First-principles data

| Formula | Symmetry | Functional | E_form [eV per atom] |
|---|---|---|---|
| Mg2ZrPt9 | P4/mmm | r²SCAN | -0.80 |